Calculated properties

[TM] RbRuS2 [C2/c], at 4.5 GPa: calculated band gap = 0.00 eV
[MACE-MPA-0 (machine-learned potential)] PuAl3 intermetallic [R-3m, no. 166], uniaxial ε_[11-20] = +3.6%, ε_⊥ = 0 (remark: not the ground state): energy relative to the unstrained cell = 8.491 meV/atom, uniaxial stress, positive in tension = 3.675 GPa
[HSE12s] zirconium cobalt nickel silicide (Zr2CoNiSi2) [C2/m, no. 12], uniaxial strain ε = -0.75% along [100]: calculated band gap = 0.00 eV
[HSE] Nb4W2CoCu [R-3m]: density of states within about 0.2 eV of the Fermi level = 0.503 states/eV per atom, spin polarisation near the Fermi level = 19.01 %, largest spin moment on one atom = 1.929 μB
[LMBJ] BaAu2HfSe4 [I222]: calculated band gap = 1.37 eV
[PET-MAD-S 1.6 (machine-learned potential)] tantalum niobium carbide (TaNb5C6) [R32, no. 155], ε_biax = -1% in the (0001) plane: volume = 12.9 Å³/atom
[r²SCAN] NbMoRuIr5 intermetallic [Pmm2, no. 25]: density = 17.77 g/cm³, mean distance to the nearest neighbour = 2.712 Å, lattice constant a = 3.870 Å, lattice constant b = 3.896 Å, lattice constant c = 7.753 Å, mean distance from the Nb site to its 12 nearest neighbours = 2.761 Å
[GGA-PBEsol] barium platinum oxide (Ba6Pt5O15) [R32, no. 155] (remark: without LO-TO splitting): highest zone-center phonon = 625 cm-1
[PBEsol+DMFT] copper bismuth oxide (Cu3BiO4) [P6_3/mmc, no. 194]: largest lasting moment of a d shell in the paramagnet = 0.037 μB, largest instantaneous moment of a d shell = 0.311 μB, mass enhancement of the quasiparticles = 1.018
[SCAN] ScIr2Hf [Fm-3m]: volume = 16.6 Å³/atom
[LAK] titanium chromium phosphide (TiCrP8) [C2, no. 5] (remark: doubtful: it includes the strain energy of another functional's geometry): formation energy = -0.28 eV/atom
[MACE-MPA-0 (machine-learned potential)] WMoRu5Ir intermetallic [Amm2, no. 38]: volume = 14.5 Å³/atom